crystal & symmetry & method & remark & mixing energy relative to Pb2SeTe and Pb2STe in the Cm structure [meV/atom] \\
\hline
monoclinic Pb6SeS2Te3 & Cm & LDA & doubtful: it includes the strain energy of another functional's geometry & 5.441 \\